Computed values

Crystal & Space group & Method & Shear modulus G [GPa] & Modulus of elasticity in tension [GPa] & Poisson's ratio (μ) & Volumetric mass density [g/cm³] & K [GPa] & Ranganathan–Ostoja-Starzewski anisotropy index \\
\hline
GaInLa$_{4}$ & C2/m & r2SCAN meta-GGA & 22.6 & 56.5 & 0.25 & 6.64 & 36.0 & 0.54 \\
IrRuSn$_{2}$Sr & P4/nmm & r2SCAN meta-GGA & 28.6 & 78.8 & 0.38 & 9.16 & 108 & 0.17 \\
Co$_{4}$Mn$_{3}$Si & I4/mmm & r2SCAN meta-GGA & 127 & 319 & 0.26 & 7.96 & 220 & 0.58 \\
C$_{4}$Nb$_{3}$Zr & R$\bar{3}$m & r2SCAN meta-GGA & 205 & 498 & 0.21 & 7.44 & 291 & 0.14 \\
Bi$_{2}$CuO$_{7}$S & C2/c & r2SCAN meta-GGA & 23.4 & 62.3 & 0.33 & 6.91 & 58.3 & 2.7 \\
GaHf & Pbcm & r2SCAN meta-GGA & 83.5 & 206 & 0.23 & 11.3 & 128 & 0.04 \\
EuGe$_{2}$Ir$_{2}$ & I4/mmm & r2SCAN meta-GGA & 80.1 & 198 & 0.24 & 12.3 & 122 & 0.20 \\
CaF$_{6}$SnV & P$\bar{3}$1c & r²SCAN+U & 18.7 & 50.9 & 0.36 & 3.85 & 53.0 & 2.1 \\